| formula | system | functional | remark | ¹⁷O quadrupole coupling C_Q (eQV_zz/h) [MHz] | quadrupolar asymmetry |
|---|---|---|---|---|---|
| a-InGaZnO$_{4}$ (cooling rate 270 K/ps) | O atom (neighbours Ga at 1.77 Å (which has 4 O), Ga at 1.86 Å (4 O), In at 2.10 Å (5 O); 3.3 Å from the defect) at an O vacancy (charge +2; the missing O was bonded to 1 In and 2 Ga; nearest metals Ga at 2.1 Å, In at 2.2 Å, Ga at 2.4 Å, Zn at 3.0 Å and Ga at 3.0 Å) | HSE06 on r2SCAN geometries | such values missed their lab check; a learned potential made the glass; includes a lasting rearrangement of the glass | 6.06 | 0.69 |